Cu2HgI3Br in Cm by r2SCAN+rVV10 → computed VBM–CBM gap 0.75 eV
CaSrNF in R3m, No. 160 by GW (G0W0@r2SCAN) → computed VBM–CBM gap 3.22 eV
C₁₃H₁₅O₄P in P2₁, No. 4 by r2SCAN+rVV10 → computed VBM–CBM gap 3.12 eV
YICl in C2/m, No. 12 by HSE06 → computed VBM–CBM gap 1.03 eV
Ba2Mg3Sn4 in C2/m by HSE06 → computed VBM–CBM gap 0.00 eV
PtCs₂Br₂Cl₂ in Pmm2, No. 25 by HSE06 → computed VBM–CBM gap 3.29 eV
NbCl₄F in P1̄, No. 2 by HSE06 → computed VBM–CBM gap 3.70 eV
CsAg3Cl6 in P1 by HSE06 → computed VBM–CBM gap 0.11 eV